Computed values

1. Hf-Pd-Cu compound Hf₂PdCu₂ (space group P4/mbm, No. 127), point defect Ag_Pd, site fraction 1/6: r²SCAN substitution energy E_sub 1.11 eV
2. TaNb2MoC2 (space group P3m1), Sn substituting for Ta, 1 in 4: r2SCAN+rVV10 substitution energy E_sub 3.07 eV
3. B2 TiRu (space group Pm-3m), Pb substituting for Ru, 1 in 16: r²SCAN substitution energy E_sub 3.41 eV
4. Ga3 In2 P2 Sb3 (space group Cm, No. 8), point defect Cd_In (next to 2 P and 2 Sb), site fraction 1/6: r2SCAN+D3(BJ) (remark: doubtful: it includes the strain energy of another functional's geometry) substitution energy E_sub 0.42 eV
5. C6 Mo3 Si2 Ti1 (space group P3m1, No. 156), point defect Nb_Ti, site fraction 1/4: LDA (remark: doubtful: it includes the strain energy of another functional's geometry) substitution energy E_sub 0.90 eV
6. ZrPtS3Se (space group P3m1), Sb substituting for S (site 3 of 3), 1 in 12: vdW-DF3-opt2 substitution energy E_sub 2.74 eV
7. Ca-Pt-Al compound CaPtAl₄ (space group P2₁/m, No. 11), point defect Zn_Al (4-fold site), site fraction 1/16: HSE06 (remark: doubtful: it includes the strain energy of another functional's geometry) substitution energy E_sub 0.65 eV
8. Nb-Mo-Ni compound Nb₂MoNi (space group P4/mmm, No. 123), point defect Ta_Nb, site fraction 1/16: HSE06 (remark: doubtful: the result may have an error that comes from the set-up or the analysis) substitution energy E_sub -0.47 eV
9. Ir-Rh compound Ir₃Rh₂ (space group I4/mmm, No. 139), point defect Co_Rh, site fraction 1/10: r²SCAN substitution energy E_sub 0.18 eV
10. Ru₂O₅ (ruthenium oxide) (space group C2/c, No. 15), point defect S_O (site 2 of 3), site fraction 1/20: r2SCAN+D3(BJ) substitution energy E_sub 1.15 eV
11. Cu3Nb2O8 (space group P-1), Be substituting for Cu (site 1 of 2), 1 in 6: HSE06 (remark: not the ground state; doubtful: it includes the strain energy of another functional's geometry) substitution energy E_sub -2.71 eV
12. Ti4AuIn3 (space group P4/mmm), Zn substituting for In (site 2 of 2), 1 in 12: r²SCAN substitution energy E_sub 0.19 eV